Relaxed structures from a DFT study of interstitial H in amorphous Sn-Zn oxide (Sn:Zn = 2:1)

They can include metastable forms and reference structures, such as a clean host or a free molecule. Learned potentials proposed many of the starting structures, and made any amorphous part.

A periodic cell (HO95Sn38Zn19, charge -1), relaxed in HSE06:
153
Lattice="12.3773 0 0 0 12.3773 0 0 0 12.3773" pbc="T T T"
Sn 7.603 9.52 0.153
Sn 8.965 0.249 0.368
O 1.414 0.122 0.706
Sn 1.166 2.108 0.695
O 2.982 4.926 0.697
O 5.617 9.411 0.652
O 0.454 4.042 0.799
O 8.065 4.689 0.908
Zn 12.17 6.961 0.943
O 9.07 2.18 1.05
O 10.699 5.638 1.006
O 10.569 8.295 0.963
Sn 1.261 10.482 0.968
O 7.458 11.459 1.065
Sn 10.715 3.572 1.173
Sn 9.007 6.598 1.193
O 1.116 8.522 1.177
O 5.231 3.593 1.402
O 3.924 0.244 1.528
O 3.5 7.475 1.537
Sn 4.708 5.803 1.64
O 11.774 1.822 1.678
O 10.099 11.705 1.754
O 8.39 9.205 1.969
Zn 4.185 2.114 2.151
O 2.279 2.621 2.281
O 6.058 7.118 2.331
Zn 7.057 3.877 2.373
Sn 1.826 4.568 2.405
Zn 4.887 8.8 2.354
O 12.24 10.727 2.399
O 1.03 6.367 2.476
Sn 10.433 9.641 2.522
O 2.547 10.179 2.574
Sn 11.597 0.268 2.904
Sn 2.067 8.066 2.983
O 10.409 3.939 3.119
Sn 7.353 10.621 3.06
O 8.743 6.514 3.155
O 5.34 10.545 3.218
O 3.632 5.073 3.27
Sn 3.752 11.702 3.32
O 7.747 2.639 3.649
O 11.278 8.283 3.685
O 4.747 1.128 3.756
O 6.212 4.932 3.81
O 10.112 0.967 3.99
O 3.795 8.199 4.047
O 7.584 12.276 3.999
O 0.914 4.181 4.145
Sn 6.942 6.821 4.108
O 9.291 10.267 4.129
O 0.698 1.027 4.159
Zn 10.161 5.664 4.219
O 7.051 8.906 4.288
H 11.706 11.385 4.375
Sn 9.629 2.753 4.548
Sn 6.52 1.406 4.617
O 1.391 7.713 4.941
O 2.678 11.54 5.04
Sn 4.48 4.571 5.063
Zn 9.552 11.922 5.22
Sn 1.133 2.736 5.445
Zn 1.062 5.691 5.397
O 9.224 4.425 5.543
O 3.249 2.909 5.615
O 11.499 6.127 5.556
O 5.394 6.495 5.563
Sn 11.779 8.157 5.602
Sn 0.629 11.888 5.629
O 5.795 3.132 5.747
O 11.325 2.771 5.93
O 2.979 5.686 5.89
O 7.913 7.004 5.897
Sn 3.549 7.58 5.898
Sn 8.265 9.221 5.854
O 8.302 1.821 6.146
O 0.108 9.961 6.169
O 5.812 0.53 6.276
Zn 7.575 3.828 6.303
O 11.124 12.322 6.449
O 10.007 8.621 6.511
O 8.23 11.163 6.472
O 1.167 1.219 6.662
Zn 3.377 11.032 6.843
O 0.99 4.236 6.981
Zn 11.166 4.681 7.017
O 6.609 8.917 7.047
O 3.044 9.114 7.037
Sn 4.485 2.112 7.21
Sn 6.464 6.788 7.375
Sn 7.456 0.418 7.465
Sn 10.844 1.543 7.559
O 12.231 7.917 7.709
O 1.458 11.368 7.664
O 3.717 0.327 7.781
O 7.242 4.95 7.83
O 4.491 7.107 7.801
O 4.482 4.127 7.865
Sn 0.332 9.814 8.223
O 9.275 0.566 8.441
Zn 10.045 7.959 8.427
Sn 1.866 0.789 8.524
O 6.241 1.846 8.47
O 10.383 3.28 8.477
Sn 2.46 4.512 8.492
O 10.556 5.996 8.497
O 2.748 2.523 8.616
O 2.023 6.519 8.703
O 8.827 9.507 8.843
Sn 6.776 9.506 8.921
O 12.23 1.194 8.996
Zn 9.098 4.84 8.965
Sn 3.286 8.24 8.963
Zn 6.135 3.818 9.106
O 7.209 11.593 9.113
O 4.704 9.769 9.184
O 6.908 7.393 9.252
O 11.397 10.933 9.314
Sn 0.091 6.712 9.516
O 1.561 9.059 9.549
Sn 9.348 11.278 9.641
O 0.457 4.666 9.758
O 11.12 8.049 10.121
Zn 11.557 3.198 10.155
Zn 6.137 0.921 10.341
O 3.099 4.597 10.436
O 7.793 4.613 10.372
O 1.86 12.375 10.369
O 6.638 9.686 10.845
Sn 12.196 12.359 10.774
O 5.771 2.939 10.874
O 3.804 8.067 10.923
Zn 6.816 6.382 10.974
O 10.19 0.234 11.062
O 4.872 12 11.069
Sn 4.678 9.888 11.296
O 7.761 1.3 11.403
O 0.099 1.893 11.415
Zn 1.462 4.902 11.515
O 0.819 6.735 11.528
O 9.181 10.359 11.53
O 10.192 3.596 11.567
Zn 10.909 9.248 11.577
Sn 8.187 3.247 11.789
Sn 4.321 3.853 11.821
O 12.266 10.661 11.874
Sn 3.221 0.143 11.995
O 3.042 2.171 12.051
O 5.372 5.641 12.093
O 2.934 10.495 12.138
O 7.976 7.493 12.172
Zn 2.452 7.617 12.199

A periodic cell (HO95Sn38Zn19, charge -1), relaxed in r2SCAN:
153
Lattice="12.3773 0 0 0 12.3773 0 0 0 12.3773" pbc="T T T"
Sn 7.496 9.517 0.153
Sn 8.896 0.17 0.281
O 1.34 0.138 0.606
Sn 1.121 2.155 0.629
O 5.501 9.427 0.68
O 0.398 4.055 0.829
O 2.959 4.889 0.766
O 8.071 4.658 0.877
O 10.652 5.646 0.87
Zn 12.149 6.933 0.935
O 10.485 8.265 0.897
O 8.887 2.092 1.031
Sn 1.184 10.484 1.026
Sn 10.614 3.586 1.079
Sn 8.949 6.587 1.107
O 7.341 11.451 1.059
O 1.049 8.52 1.293
O 3.982 0.344 1.381
O 5.228 3.627 1.429
O 11.67 1.81 1.522
O 3.431 7.438 1.589
O 10.041 11.63 1.64
Sn 4.7 5.782 1.766
O 8.287 9.19 1.969
Zn 4.157 2.196 2.111
O 2.229 2.564 2.265
Zn 7.098 3.884 2.346
O 5.966 7.238 2.376
Zn 4.753 8.864 2.378
Sn 1.756 4.513 2.502
O 0.93 6.31 2.522
Sn 10.321 9.583 2.467
O 2.532 10.322 2.501
O 12.109 10.641 2.523
Sn 11.518 0.231 2.7
O 10.416 3.972 3.034
O 8.62 6.511 3.064
Sn 2.017 7.995 3.062
Sn 7.277 10.654 3.054
O 5.255 10.654 3.247
Sn 3.668 11.872 3.188
O 3.523 5.155 3.403
O 7.793 2.667 3.608
O 6.082 4.978 3.625
O 11.116 8.226 3.634
O 4.785 1.211 3.664
O 0.773 0.417 3.787
O 10.137 0.901 3.913
O 7.593 12.296 4.009
Zn 10.056 5.758 4.104
Sn 6.868 6.84 4.123
O 3.714 8.452 4.069
O 9.252 10.268 4.102
O 1.051 4.154 4.344
O 6.917 8.97 4.313
Sn 9.687 2.753 4.466
Sn 6.545 1.456 4.573
O 1.235 7.7 4.94
O 2.873 11.485 5.022
Sn 4.527 4.61 5.106
Zn 9.588 11.89 5.201
Zn 0.782 5.853 5.317
O 9.189 4.468 5.429
O 11.217 6.307 5.483
Sn 11.689 8.275 5.545
O 3.525 2.75 5.63
Sn 4.237 9.768 5.587
Sn 0.879 12.005 5.599
O 5.97 3.184 5.742
O 5.461 6.348 5.68
O 7.961 7.059 5.846
Sn 8.236 9.18 5.82
O 11.158 2.781 5.876
O 0.245 10.069 5.988
O 8.353 1.76 6.11
Sn 1.616 3.39 6.124
O 5.808 0.524 6.261
H 2.337 8.069 6.307
O 11.244 12.301 6.291
Zn 7.715 3.789 6.379
O 2.986 5.14 6.373
O 8.215 11.119 6.429
O 1.187 1.466 6.461
O 10.029 8.851 6.55
Zn 10.883 4.744 6.838
O 2.897 8.632 6.895
O 0.46 4.78 6.96
O 6.575 8.827 7.08
Sn 4.75 2.055 7.175
Sn 7.519 0.355 7.42
Sn 10.769 1.565 7.4
Sn 6.438 6.703 7.427
O 1.534 11.619 7.606
O 12.248 8.064 7.699
O 7.375 4.95 7.849
Sn 0.415 9.956 8.068
O 3.688 0.725 8.249
O 2.177 3.135 8.182
O 4.783 3.798 8.197
O 9.335 0.47 8.356
Sn 1.723 1.208 8.434
O 10.198 3.257 8.436
O 4.531 6.576 8.382
Zn 10.086 8.042 8.4
O 6.454 1.765 8.51
Sn 3.133 4.953 8.459
O 10.472 6.08 8.453
Zn 3.285 11.192 8.766
O 12.13 1.283 8.898
O 1.898 6.566 8.879
Sn 3.253 8.096 8.887
Sn 6.818 9.473 8.93
O 8.856 9.508 8.9
Zn 9.111 4.862 9.023
O 4.629 9.732 9.036
O 7.185 11.539 9.078
Zn 6.412 3.698 9.224
O 6.974 7.396 9.271
O 1.956 9.611 9.289
O 11.473 10.952 9.277
Sn 12.289 6.557 9.519
Sn 9.405 11.284 9.641
Zn 11.388 3.12 10.084
O 0.126 4.672 10.083
O 11.122 8.065 10.124
O 1.891 0.068 10.188
Zn 6.172 0.715 10.26
O 7.76 4.625 10.402
O 3.141 4.627 10.46
Sn 12.241 12.339 10.741
O 6.5 9.672 10.837
O 4.718 11.912 10.837
O 3.709 8.046 10.904
O 10.249 0.225 11.024
Zn 6.728 6.382 10.953
O 5.9 2.868 11.085
O 7.789 1.124 11.235
O 0.146 1.9 11.29
Sn 4.554 9.815 11.331
O 10.042 3.453 11.519
Zn 1.432 4.917 11.508
O 0.813 6.787 11.572
Zn 10.875 9.23 11.576
O 9.091 10.416 11.553
Sn 8.014 3.134 11.783
Sn 3.171 0.182 11.917
Sn 4.351 3.887 11.863
O 12.231 10.632 11.886
O 3.014 2.215 11.954
O 7.882 7.517 12.123
O 2.827 10.532 12.082
O 5.358 5.685 12.158
Zn 2.439 7.526 12.271

A periodic cell (HO95Sn38Zn19, charge -1), relaxed in HSE06:
153
Lattice="12.3773 0 0 0 12.3773 0 0 0 12.3773" pbc="T T T"
Sn 7.505 9.521 0.14
Sn 8.895 0.185 0.272
O 1.361 0.142 0.601
Sn 1.117 2.143 0.636
O 5.512 9.408 0.653
O 0.397 4.036 0.85
O 2.955 4.877 0.767
O 8.048 4.668 0.886
O 10.641 5.638 0.926
O 10.483 8.267 0.903
O 8.891 2.094 1.028
Zn 12.147 6.928 0.953
Sn 1.192 10.499 1.021
O 7.358 11.447 1.035
Sn 10.626 3.577 1.106
Sn 8.945 6.579 1.123
O 1.055 8.538 1.309
O 3.987 0.349 1.377
O 5.215 3.652 1.446
O 11.672 1.803 1.531
O 3.418 7.43 1.586
O 10.024 11.646 1.628
Sn 4.675 5.784 1.747
O 8.29 9.206 1.953
Zn 4.159 2.193 2.119
O 2.229 2.563 2.255
Zn 7.087 3.895 2.373
O 5.933 7.203 2.402
Zn 4.751 8.854 2.358
Sn 1.775 4.501 2.501
O 0.956 6.297 2.522
Sn 10.32 9.593 2.457
O 2.537 10.352 2.481
O 12.092 10.666 2.472
Sn 11.487 0.234 2.702
Sn 7.292 10.654 3.04
O 10.387 3.938 3.05
O 8.605 6.53 3.068
Sn 2.008 7.99 3.056
O 5.276 10.64 3.202
Sn 3.701 11.859 3.171
O 3.552 5.129 3.397
O 7.778 2.649 3.619
O 11.149 8.277 3.628
O 4.797 1.196 3.663
O 6.117 4.97 3.697
O 0.719 0.415 3.796
O 10.12 0.891 3.924
O 3.684 8.471 4.048
O 7.562 12.283 4.005
Zn 10.018 5.732 4.116
Sn 6.853 6.84 4.137
O 9.25 10.279 4.079
O 1.089 4.143 4.339
O 6.935 8.965 4.3
Sn 9.658 2.729 4.484
Sn 6.542 1.441 4.589
O 1.222 7.697 4.923
O 2.865 11.5 4.987
Sn 4.542 4.613 5.115
Zn 9.605 11.872 5.22
Zn 0.739 5.842 5.269
O 9.182 4.451 5.437
O 11.2 6.327 5.462
Sn 11.692 8.291 5.534
O 3.54 2.753 5.642
Sn 4.212 9.765 5.574
Sn 0.883 12.026 5.593
O 5.447 6.357 5.699
O 5.958 3.176 5.755
Sn 8.218 9.181 5.818
O 11.109 2.763 5.896
O 7.931 7.065 5.854
O 0.247 10.09 5.973
O 8.319 1.745 6.103
Sn 1.65 3.404 6.128
O 5.808 0.529 6.277
H 2.337 8.051 6.308
O 11.258 12.312 6.304
Zn 7.691 3.805 6.374
O 3.015 5.121 6.393
O 8.206 11.114 6.422
O 1.189 1.488 6.457
O 10.013 8.844 6.51
Zn 10.895 4.739 6.832
O 0.464 4.772 6.919
O 2.903 8.61 6.885
O 6.582 8.832 7.091
Sn 4.758 2.057 7.181
Sn 7.52 0.348 7.42
Sn 10.781 1.558 7.422
Sn 6.426 6.712 7.433
O 1.534 11.637 7.589
O 12.232 8.104 7.672
O 7.363 4.963 7.853
Sn 0.417 9.979 8.04
O 3.681 0.738 8.235
O 2.171 3.146 8.187
O 4.78 3.779 8.222
O 9.34 0.45 8.341
Sn 1.728 1.217 8.422
O 4.518 6.581 8.391
Zn 10.127 8.049 8.375
O 6.457 1.749 8.514
O 10.206 3.237 8.463
Sn 3.145 4.952 8.471
O 10.499 6.074 8.462
Zn 3.288 11.199 8.756
O 12.146 1.275 8.9
O 1.891 6.566 8.888
Sn 3.246 8.101 8.881
Sn 6.832 9.468 8.932
O 8.866 9.505 8.885
Zn 9.117 4.857 9.011
O 4.631 9.732 9.039
O 7.208 11.53 9.072
Zn 6.419 3.684 9.237
O 1.957 9.62 9.243
O 6.955 7.401 9.27
O 11.482 10.954 9.264
Sn 12.295 6.547 9.542
Sn 9.414 11.271 9.631
Zn 11.385 3.124 10.113
O 0.127 4.675 10.1
O 11.154 8.062 10.118
O 1.891 0.089 10.182
Zn 6.195 0.704 10.266
O 7.775 4.614 10.406
O 3.152 4.619 10.463
Sn 12.245 12.335 10.726
O 6.505 9.677 10.829
O 4.722 11.918 10.847
O 3.685 8.078 10.892
O 10.247 0.194 11.016
Zn 6.743 6.375 10.968
O 5.913 2.89 11.117
O 7.801 1.153 11.243
O 0.131 1.878 11.31
Sn 4.561 9.824 11.319
Zn 1.443 4.916 11.516
O 9.095 10.39 11.528
O 10.047 3.471 11.561
O 0.809 6.779 11.592
Zn 10.885 9.23 11.575
Sn 8.024 3.152 11.803
Sn 3.174 0.186 11.918
Sn 4.352 3.884 11.87
O 12.255 10.641 11.871
O 3.014 2.214 11.963
O 7.887 7.513 12.148
O 2.839 10.542 12.074
O 5.338 5.686 12.158
Zn 2.428 7.557 12.266

A periodic cell (O95Sn38Zn19), relaxed in r2SCAN:
152
Lattice="12.3773 0 0 0 12.3773 0 0 0 12.3773" pbc="T T T"
Sn 7.501 9.461 0.182
Sn 8.878 0.139 0.349
Sn 1.095 2.105 0.627
O 1.32 0.084 0.685
O 2.915 4.774 0.739
O 5.486 9.521 0.738
O 0.353 3.997 0.815
Zn 12.084 6.86 0.848
O 10.453 8.239 0.835
O 7.987 4.592 0.874
O 10.584 5.586 0.854
Sn 1.155 10.42 0.995
O 8.89 2.072 1.058
Sn 10.603 3.513 1.065
Sn 8.868 6.491 1.118
O 7.338 11.383 1.148
O 1.013 8.456 1.197
O 3.918 0.253 1.415
O 5.212 3.546 1.4
O 3.379 7.333 1.493
O 11.678 1.746 1.575
Sn 4.66 5.663 1.716
O 10.037 11.565 1.677
O 8.228 9.079 2.01
Zn 4.102 2.144 2.064
Zn 4.708 8.689 2.216
O 2.17 2.496 2.296
O 5.963 7.11 2.312
Zn 7.098 3.783 2.374
O 0.862 6.229 2.417
Sn 10.27 9.515 2.448
Sn 1.7 4.447 2.516
O 2.503 10.207 2.511
O 12.093 10.53 2.53
Sn 11.572 0.137 2.705
Sn 1.943 7.876 2.942
O 10.413 3.916 3.022
O 8.595 6.4 3.084
Sn 7.208 10.562 3.1
Sn 3.452 11.892 3.208
O 3.488 5.102 3.367
O 6.049 4.876 3.631
O 10.973 8.123 3.636
O 5.074 10.632 3.609
O 4.648 1.179 3.68
O 7.792 2.589 3.679
O 0.877 0.195 3.816
O 10.186 0.84 3.906
O 3.769 8.169 3.908
O 7.519 12.255 3.979
Zn 10.127 5.711 4.08
Sn 6.834 6.745 4.098
O 9.158 10.199 4.112
O 1.043 4.194 4.391
O 6.779 8.917 4.353
Sn 6.433 1.399 4.526
Sn 9.741 2.698 4.478
O 1.231 7.737 4.809
Sn 4.479 4.556 5.092
O 2.897 11.293 5.087
Sn 4.082 9.618 5.167
Zn 9.51 11.869 5.173
O 9.235 4.408 5.439
Zn 1.034 5.915 5.528
O 11.327 6.198 5.461
Sn 11.68 8.18 5.513
O 3.478 2.746 5.622
O 5.436 6.3 5.643
O 5.956 3.095 5.74
Sn 0.728 11.882 5.694
O 7.925 7.029 5.826
Sn 8.213 9.136 5.827
O 11.275 2.737 5.872
Sn 1.495 3.271 6.109
O 0.123 9.982 6.062
O 5.819 0.474 6.249
O 8.552 1.711 6.22
Zn 7.712 3.739 6.33
O 2.938 5.154 6.335
O 11.148 12.28 6.293
O 1.254 1.32 6.425
O 8.183 11.085 6.433
O 10.006 8.747 6.554
Zn 10.924 4.715 6.827
O 3.522 9.238 6.966
O 0.508 4.738 7.067
O 6.522 8.843 7.06
Sn 4.688 1.996 7.17
Sn 7.514 0.327 7.443
Sn 10.657 1.557 7.392
Sn 6.427 6.674 7.386
O 12.348 7.875 7.556
O 1.382 11.504 7.656
O 7.355 4.909 7.802
O 3.658 0.54 8.126
O 2.221 2.993 8.125
O 4.754 3.772 8.143
Zn 3.32 10.921 8.125
Sn 0.268 9.771 8.198
O 4.542 6.535 8.312
O 9.29 0.46 8.442
Sn 1.705 1.072 8.437
O 10.188 3.293 8.393
Sn 3.071 4.885 8.411
Zn 10.004 7.998 8.405
O 6.402 1.717 8.5
O 10.434 6.106 8.539
O 1.977 6.568 8.842
O 12.094 1.297 8.869
Sn 3.375 8.08 8.858
Sn 6.796 9.436 8.946
O 8.835 9.467 8.933
Zn 9.068 4.838 8.998
O 7.171 11.498 9.108
Zn 6.38 3.672 9.181
O 6.978 7.353 9.23
O 1.979 9.477 9.163
O 4.687 9.765 9.164
O 11.399 10.986 9.27
Sn 12.343 6.542 9.396
Sn 9.341 11.261 9.696
O 11.419 8.321 9.88
Zn 11.382 3.122 10.05
O 0.142 4.657 10.01
O 1.812 0.075 10.239
Zn 6.136 0.717 10.288
O 3.093 4.547 10.412
O 7.721 4.582 10.382
Sn 12.172 12.346 10.721
Zn 6.691 6.34 10.927
O 3.752 8.028 10.896
O 6.514 9.555 10.879
O 5.863 2.814 11.03
O 4.778 11.918 11.001
O 10.194 0.2 11.078
O 7.74 1.077 11.315
O 0.071 1.887 11.32
Sn 4.561 9.84 11.312
O 10.014 3.411 11.5
Zn 1.395 4.875 11.488
O 0.759 6.748 11.499
Zn 10.904 9.181 11.525
O 9.077 10.37 11.593
Sn 7.99 3.096 11.771
Sn 4.311 3.816 11.811
Sn 3.119 0.116 11.907
O 12.206 10.627 11.867
O 2.991 2.146 11.986
O 5.309 5.612 12.11
Zn 2.398 7.506 12.149
O 7.842 7.452 12.129
O 2.793 10.471 12.071
